First-principles data

## CoPdAu2Ni3 (Imm2)
PET-OMat-S (machine-learned potential) results
energy of mixing from CoPd3Ni3 and CoAu3Ni3 in the Imm2 structure: 0.302 meV/atom